DFT results

r²SCAN run on Ba5SrO6(10-1) slab (space group No. 12) finished: surface energy = 0.4 J/m^2